First-principles data

Within LAK, an O-on-N substitution (ON) in TaNbCN [P3m1] (11.1% O substitution) is found to have a density of states within about 0.4 eV of the Fermi energy of 0.469 states/eV per atom.

The (11-20) surface of Cd2SSe [R-3m] (5.9 Å film) was studied in GGA-PBEsol (remark: doubtful: it includes the strain energy of another functional's geometry), where its surface energy γ equals 0.89 J/m2.

Within MACE-MPA-0 (machine-learned potential), the (110) surface plane of B2 ScRh [Pm-3m] (t_film = 11.3 Å) is found to have a surface energy γ of 1.51 J/m2.

Within MACE-MPA-0+D3(BJ) (machine-learned potential), Hf2ZrS2Se4 [Cm] is found to have a compression modulus of 36 GPa.

A (001) film of FeCo2 (about 8 Å thick ({0001} on the underlying hexagonal axes)) was studied in GGA-PBEsol, where its theoretical band-gap energy equals 0.00 eV.

Within SevenNet-l3i5 (machine-learned potential), Te substituting for Cl in monoclinic KO3Cl [P21/m] (1 in 8) is found to have an energy of substitution of -1.85 eV.

Within rev-vdW-DF2, a Bi-on-Te substitution (BiTe) (next to 3 Sc) in ScGeSbTe4 [R3m] (1 in every 16 substituted) is found to have a cell parameter a of 4.176 Å, a length of lattice vector c of 41.31 Å, an average distance from the impurity site to the 3 nearest atoms of 2.973 Å and a volumetric strain based on volume per atom of -0.853 %.

Within r²SCAN, ordered Ta0.25Nb0.75N [P-6m2] is found to have a density of states within about 0.4 eV of the Fermi energy of 0.173 states/eV per atom.

Within PET-OMat-S+D3(BJ) (machine-learned potential), a neutral Ga-on-Cu antisite (GaCu) in ordered CuGa0.5In0.5O2 [P-3m1] (32-site supercell, all Δμ = 0 relative to the elemental phases) is found to have an energy of formation of -0.21 eV.

Cs2SnBrCl5 [I4mm] was studied in GGA-PBEsol, where its E_form equals -1.56 eV atom⁻¹.

The (010) surface plane of CdV2O6 [C2/m] (t_film = 5.4 Å) was studied in GGA-PBEsol, where its surface energy γ equals 0.41 J/m2.

ZnSiO3 [C2/m] was studied in PBE+D3(BJ), where its theoretical band-gap energy equals 2.79 eV.

Within RPBE, a neutral O vacancy (next to 1 Ti and 2 V) in TiVO4 [Cmmm] (24-atom cell) is found to have a density of states within about 0.4 eV of the Fermi energy of 0.390 states/eV per atom, a spin polarisation of the electronic states near the Fermi level of 89.32 %, a total magnetic moment per cell of 6 μ_B and a maximum atom-resolved spin moment of 1.350 μ_B.

The (010) surface of Ga2InP2As [Imm2] (18.0 Å film) was studied in HSE06@PBE, where its theoretical lowest direct band-gap energy E_dir equals 1.637 eV.

BiSb3I12 [R3] was studied in PET-OMat-S+D3(BJ) (machine-learned potential), where its compression modulus equals 11 GPa.

A neutral Si vacancy in SiGe [P3m1] (36-atom cell) was studied in HSE (remark: doubtful: the step to a band edge, which was taken from another method's bands, may not hold here), where its theoretical maximum gap around the Fermi energy equals 0.257 eV and its theoretical electronic gap between occupied and empty levels equals 0.000 eV. Measurements on Si0.5Ge0.5 (alloy, amorphous) find an optical gap of 1.43 eV (film, hydrogenated a-Si,Ge:H, about 50 at.% Ge, magnetron sputtered, Tauc plot).

The (001) surface plane of epsilon-Bi2O3 (t_film = 5.6 Å) was studied in GGA-PBE, where its theoretical lowest direct band-gap energy E_dir equals 1.581 eV. In experiments on bulk Bi2O3 (β, tetragonal, P-421c), the band gap is 2.58 eV.

The (100) surface plane of ordered PdGe0.5Si0.5 [Pmn2_1] (t_film = 3.5 Å) was studied in GGA-PBEsol, where its density of states within about 0.2 eV of the Fermi energy equals 0.439 states/eV per atom.

The (110) surface of TiFe [Pm-3m] (4.1 Å film) was studied in r2SCAN+rVV10, where its density of states within about 0.2 eV of the Fermi energy equals 1.315 states/eV per atom.

The (100) surface of In2Ga3Sb5 [Imm2] (6.7 Å film) was studied in GGA-PBEsol, where its electron affinity χ equals 4.56 eV.

ordered Cs0.5Rb0.5NaBeF4 [P3] was studied in GGA-PBEsol, where its average electronic part of the relative permittivity equals 1.885, its orientationally averaged refractive index in the long-wavelength limit equals 1.373 and its birefringence Δn (ne − no) equals 0.009.

A sheet of WS2 was studied in DFT-LDA, where its electron affinity χ equals 4.09 eV.

Within PBE+D3(BJ), a two-dimensional crystal of BiSbSeTe2 [Pm] (number of layers: 2) is found to have an average nearest-neighbor distance of 2.956 Å, a vertical distance between the top and bottom atoms of 17.50 Å and an average layer spacing d_avg of 9.998 Å.

A slab model of the (11-20) surface of Na2HCl (approximately 7 Å thick, {110} in cubic notation, with iodine replacing the outermost chlorine) was studied in GGA-PBE, where its electron affinity χ equals 1.99 eV.